First-principles data

TiCrTe2 (P-3m1); MACE-MPA-0 (machine-learned potential) (remark: doubtful: it relaxed to a cell whose proportions differ from the given one's by over 8%); formation energy -0.4 eV/atom